According to DFT-PBEsol, the band of the O-H stretch of hydrogen-bonded OH bonded to Si (one mode per cell) at the reacting site before the step O-HfCl2(OH)* + H2O → O-HfCl(OH)2* + HCl (earlier: HfCl4 binds at O-H and loses Cl as HCl, then H2O replaces the grafted group's Cl with OH, releasing HCl) on α-cristobalite SiO$_2$(101) slab bearing 4.9 single silanols (≡Si-OH) per square nanometer of surface (in-plane cell area of 1.6 nm²) has a mean length of the stretching bonds of 1.000 Å.